Calculated properties

Formula & Space group & System & Functional & Remark & log₁₀ c$_{eq}$ (dissolved N atoms per host atom, T = 100 °C) & log₁₀ c$_{eq}$ (dissolved N atoms per host atom, T = 400 °C) & log₁₀ c$_{eq}$ (dissolved N atoms per host atom, T = 800 °C) \\
\hline
cubic Ag & Fm$\bar{3}$m & vacancy-trapped nitrogen, exposed to N$_2$ gas at 1 bar, equilibrium vacancy population, compound formation suppressed & PBEsol on rescaled r²SCAN geometries & not checked against measurements; a site further from the vacancy may bind it more & -53.3 & -31.0 & -20.5 \\